Computed values

crystal	functional	remark	reaction threshold energy from thermochemistry at 0 K [eV]
gas-phase dissociative ionization e⁻ + HfCp2Me2 → HfCpMe2⁺ + Cp + 2 e⁻	ωB97M-V//ωB97X-D3(BJ)	not checked against measurements	10.46
the gas-phase dissociative ionization e⁻ + PCl2(NCO) → PCl2 + NCO⁺ + 2 e⁻	CCSD(T)//ωB97X-D3(BJ)	not checked against measurements	15.25
the gas-phase ion-pair formation e⁻ + PH2(NEtMe) → PH(NEtMe)⁺ + H⁻ + e⁻	r2SCAN-D4//ωB97X-D3(BJ)	not checked against measurements	8.97
the gas-phase dissociative electron attachment e⁻ + SiCl2Br → SiCl2⁻ + Br	B2GP-PLYP-D3(BJ)//ωB97X-D3(BJ)	not checked against measurements	1.00
gas-phase ion-pair dissociation e⁻ + MoH2F3 → MoHF3⁺ + H⁻ + e⁻	B2GP-PLYP-D3(BJ)//ωB97X-D3(BJ)	not checked against measurements	10.65
dissociative attachment process e + ZrCl2(NH2) → Cl + ZrCl(NH2)⁻ in the gas phase	CCSD(T)//ωB97X-D3(BJ)	not checked against measurements	4.33
gas-phase ion-pair dissociation e⁻ + LuOF → LuO⁺ + F⁻ + e⁻	r2SCAN-D4//ωB97X-D3(BJ)	not checked against measurements	9.33
the gas-phase dissociative ionization e⁻ + Mo(EtCp)(CO)(NO) → Mo(EtCp)(NO) + CO⁺ + 2 e⁻	B2GP-PLYP-D3(BJ)//ωB97X-D3(BJ)	not checked against measurements; the double hybrid and the other functionals disagree; a ground state's spin is unsure; spin-contaminated	17.21